Computed values

rev-vdW-DF2 predicts that NiCl2* on Al/Ni-terminated NiAl(110) precovered with 12.8 Al*/nm² (surface cell area 0.94 nm²) (remark: it may split as it lands) has a shortest interfacial Ni–Al bond, adsorbate Ni to surface Al of 2.35 Å, a shortest interfacial Cl–Al bond, adsorbate Cl to surface Al of 2.25 Å and a Ni–Cl bond distance in the adsorbate of 2.32 Å.